{"formula": "Na3B3OBr", "sg": "I4/mmm, No. 139", "xc": "hybrid DFT (HSE06)", "computed minimum direct band gap [eV]": 1.67}
{"formula": "trirhenium nonachloride", "sg": "R32, No. 155", "xc": "r2SCAN+rVV10", "computed minimum direct band gap [eV]": 1.21}
{"formula": "Sr(OH)2·2H2O", "sg": "Aea2, No. 41", "xc": "r2SCAN+rVV10", "computed minimum direct band gap [eV]": 4.55}
{"formula": "CsVO3", "sg": "Pbcm", "xc": "DFT (r2SCAN)", "computed minimum direct band gap [eV]": 3.51}
{"formula": "tripotassium orthovanadate", "sg": "Pmn21, No. 31", "xc": "hybrid DFT (HSE06)", "computed minimum direct band gap [eV]": 5.40}
{"formula": "AlLuCl6", "sg": "C2, No. 5", "xc": "hybrid DFT (HSE06)", "computed minimum direct band gap [eV]": 6.16}
{"formula": "LiBF4", "sg": "I41/a", "xc": "hybrid DFT (HSE06)", "computed minimum direct band gap [eV]": 11.23}
{"formula": "NaClO4", "sg": "I41/a", "lab value": "NaClO4 (orthorhombic, Cmcm): density 2.48 g/cm³ (single crystal)", "xc": "PBE0", "computed minimum direct band gap [eV]": 8.41, "ρ_calc [g/cm^3]": 2.55}
{"formula": "RhTeI", "sg": "C2/m, No. 12", "xc": "hybrid DFT (HSE06)", "computed minimum direct band gap [eV]": 1.34, "computed band gap with SOC [eV]": 0.86}
{"formula": "anhydrous sodium alum", "sg": "C2/m, No. 12", "lab value": "density 2.85 g/cm³ (monoclinic)", "xc": "hybrid DFT (HSE06)", "computed minimum direct band gap [eV]": 7.93, "ρ_calc [g/cm^3]": 2.79, "signed distance to the hull of all other phases (positive above) [meV/atom]": -3}
{"formula": "Rb2I3Br3", "sg": "P21/m", "xc": "hybrid DFT (HSE06)", "computed minimum direct band gap [eV]": 2.85}
{"formula": "Zn2Li5P3", "sg": "P3m1, No. 156", "xc": "LAK", "computed minimum direct band gap [eV]": 2.18}